{"compound": "Ru₂NiPt", "space_group": "P4mm", "method": "DFT (PBEsol)", "Voigt–Reuss–Hill shear modulus [GPa]": 156.4, "Young's modulus (Voigt–Reuss–Hill average) [GPa]": 398.3, "C11 [GPa]": 565.6, "C12 [GPa]": 122.7, "C13 [GPa]": 214.0, "C33 [GPa]": 412.4}
{"compound": "Co5Pt6Cu", "space_group": "Cmmm", "method": "PET-OMat-S (machine-learned potential)", "Voigt–Reuss–Hill shear modulus [GPa]": 90.48, "Young's modulus (Voigt–Reuss–Hill average) [GPa]": 231.5, "isotropic Poisson ratio (VRH)": 0.279, "vL (polycrystal) [km s⁻¹]": 4.349, "isotropic aggregate VS [km s⁻¹]": 2.407, "θD from the mean sound velocity [K]": 334.9}
{"compound": "CuYP", "space_group": "P6̄m2", "method": "PET-OMat-S (machine-learned potential)", "Voigt–Reuss–Hill shear modulus [GPa]": 75.89, "Young's modulus (Voigt–Reuss–Hill average) [GPa]": 183.2, "C11 [GPa]": 233.8, "C12 [GPa]": 74.02, "C13 [GPa]": 44.35, "C33 [GPa]": 166.2}
{"compound": "PtPd4Ag2Au2", "space_group": "Immm", "method": "PET-OMAD-S (machine-learned potential)", "Voigt–Reuss–Hill shear modulus [GPa]": 49.26, "Young's modulus (Voigt–Reuss–Hill average) [GPa]": 135.0, "highest zone-center phonon frequency of the computed cell [cm^-1]": 184.8, "ΔH_mix relative to PtPd₄Ag₄ (I4/mmm) and PtPd₄Au₄ (I4/mmm) [meV/atom]": -7.295, "isotropic Poisson ratio (VRH)": 0.370, "vL (polycrystal) [km s⁻¹]": 4.037}
{"compound": "Al₂MgBa₂As₄", "space_group": "C2/m", "method": "DFT (PBEsol)", "Voigt–Reuss–Hill shear modulus [GPa]": 27.94, "Young's modulus (Voigt–Reuss–Hill average) [GPa]": 70.32, "isotropic Poisson ratio (VRH)": 0.258, "vL (polycrystal) [km s⁻¹]": 4.210, "isotropic aggregate VS [km s⁻¹]": 2.404}
{"compound": "FeNi4", "space_group": "I4/m", "method": "MACE-MPA-0 (machine-learned potential)", "Voigt–Reuss–Hill shear modulus [GPa]": 93.95, "Young's modulus (Voigt–Reuss–Hill average) [GPa]": 244.0, "isotropic Poisson ratio (VRH)": 0.298, "vL (polycrystal) [km s⁻¹]": 6.140, "isotropic aggregate VS [km s⁻¹]": 3.291, "θD from the mean sound velocity [K]": 490.1}
{"compound": "AgKCl₃", "space_group": "C2/c", "method": "SevenNet-l3i5 (machine-learned potential)", "remark": "doubtful: it relaxed to a cell whose proportions differ from the given one's by over 8%", "Voigt–Reuss–Hill shear modulus [GPa]": 3.56, "Young's modulus (Voigt–Reuss–Hill average) [GPa]": 9.44, "isotropic Poisson ratio (VRH)": 0.328, "vL (polycrystal) [km s⁻¹]": 2.307, "isotropic aggregate VS [km s⁻¹]": 1.168, "θD from the mean sound velocity [K]": 122.4}
{"compound": "In₃Rh₂Sc₃", "space_group": "P6̄2m", "method": "PET-OMAD-S (machine-learned potential)", "Voigt–Reuss–Hill shear modulus [GPa]": 50.55, "Young's modulus (Voigt–Reuss–Hill average) [GPa]": 129.4, "C11 [GPa]": 174.0, "C12 [GPa]": 73.06, "C13 [GPa]": 68.40, "C33 [GPa]": 124.9}
{"compound": "NiPtHf₂Si₂", "space_group": "R3m", "method": "MACE-MPA-0 (machine-learned potential)", "Voigt–Reuss–Hill shear modulus [GPa]": 65.29, "Young's modulus (Voigt–Reuss–Hill average) [GPa]": 173.5, "C11 [GPa]": 253.9, "C12 [GPa]": 124.6, "C13 [GPa]": 123.2, "C33 [GPa]": 272.1}
{"compound": "MnFe₂", "space_group": "P3̄m1", "method": "PET-OMat-S (machine-learned potential)", "Voigt–Reuss–Hill shear modulus [GPa]": 75.38, "Young's modulus (Voigt–Reuss–Hill average) [GPa]": 199.3, "C11 [GPa]": 328.7, "C12 [GPa]": 136.7, "C13 [GPa]": 106.2, "C33 [GPa]": 324.8}
{"compound": "ordered Cd₀.₂₅Zn₀.₅Hg₀.₂₅Te", "space_group": "I4̄", "method": "r2SCAN meta-GGA", "Voigt–Reuss–Hill shear modulus [GPa]": 19.26, "Young's modulus (Voigt–Reuss–Hill average) [GPa]": 50.56, "C11 [GPa]": 61.57, "C12 [GPa]": 37.21, "C13 [GPa]": 36.88, "C33 [GPa]": 59.71}
{"compound": "Ti2Au2AlTl", "space_group": "P-4m2", "method": "HISS", "Voigt–Reuss–Hill shear modulus [GPa]": 51.66, "Young's modulus (Voigt–Reuss–Hill average) [GPa]": 137.0, "ΔH_mix relative to TiAuAl (F4̄3m) and TiAuTl (F4̄3m) [meV/atom]": -3.144, "isotropic Poisson ratio (VRH)": 0.326, "vL (polycrystal) [km s⁻¹]": 4.429, "isotropic aggregate VS [km s⁻¹]": 2.252}